r²SCAN run on wurtzite AlN with La on 8.33% of the cation sites, (0001) film at 0% biaxial strain, one quasi-random Al44La4N48 cell (remark: not checked against measurements) finished: static relative permittivity ε_r normal to c at constant strain = 9.46, static dielectric constant along c at fixed strain = 11.35
r²SCAN run on an O vacancy near the interface of SiO2 on Si(111), 5.6 Å into the amorphous SiO2 from interface 2, at a site bonded to 2 Si, Fermi level at the VBM of Si, against O2 molecules (remark: one site in one model; not checked against measurements) finished: formation energy (q = +2) = 8.54 eV, formation energy (q = +1) = 8.02 eV, formation energy (q = 0) = 5.38 eV
B3LYP-D4/C-PCM run on aqueous Si(BH3⁻)(SiH3)(OH)-H, before any attack on the bond shown by the dash (remark: continuum solvation is poor at so high a charge) finished: Si-H bond distance (bond to the leaving group) = 1.510 Å
optB88-vdW//rev-vdW-DF2 run on reaction 3 Ir(C2H4)2Cp(g) + 5/2 Si2H6(g) → Ir3Si5(s) + 3 CpH(g) + 6 C2H4(g) + 6 H2(g) (remark: this method missed its lab check, putting depositions too far uphill) finished: ΔE_rxn (electronic) = -5.94 eV, thermodynamic driving force as ΔG of reaction at 200 °C, each gas at 1 bar = -12.10 eV, thermodynamic driving force as ΔG of reaction at 300 °C, each gas at 1 bar = -13.30 eV, thermodynamic driving force as ΔG of reaction at 400 °C, each gas at 1 bar = -14.49 eV
r²SCAN+rVV10 run on Cu(100) (clean surface), surface Cu atom (bonded to 8 Cu, and to N of the adsorbate; 0.1 Å above the adsorbate-free surface's top heavy atom) beside intact adsorbed pyridine, coverage 0.99 per nm² finished: lower end of the Cu–Cu bond-length range = 2.48 Å, Cu-Cu bond length (max) = 2.67 Å, substrate–adsorbate bond distance d(Cu–N) = 2.02 Å
rev-vdW-DF2 + harmonic transition-state theory run on indiffusion of atomic carbon at the aluminum/nickel-terminated NiAl(110) surface, 1.4 C atoms/nm², from its most stable site up to 2.15 Å deep to that 2.15 to 4.3 Å deep (remark: not checked against measurements; a whole plane shifted sideways, so it may depend on the slab's size) finished: log₁₀(k/s⁻¹) at 200 °C = 3.3, log₁₀(k/s⁻¹) at 300 °C = 5.0, log₁₀(k/s⁻¹) at 400 °C = 6.2
HSE06 on r²SCAN geometries run on a-In₂O₃, O atom (bonded to 4 In; 3.48 Å from the defect) at an O vacancy holding one H (charge +1; as H on metal; the missing O was bonded to 4 In; nearest metals In at 1.8 Å, In at 2.6 Å, In at 2.6 Å, In at 3.6 Å and In at 3.6 Å) (remark: such values missed their lab check; a learned potential made the glass; includes a lasting rearrangement of the glass) finished: oxygen-17 quadrupolar coupling C_Q = 2.84 MHz
r²SCAN-D4/SMD//B3LYP-D4 run on nucleophilic cleavage by F⁻ of the Si–N bond in the SiF₃-NHSiH₃ cluster model of Si3N4 in aqueous media, no further explicit waters, etchant at 1 mol/L, associative path (remark: this method missed its lab check; the change with temperature is unreliable; rough, as its top isn't a saddle; with so few waters the separated reactants lie too high, so the etchant seems too reactive; ωB97M-V's Si-N barriers are far below those from measured etch rates) finished: log10(k_Eyring/s⁻¹) per bond at 80 °C with 1 mol/L etchant = -18.5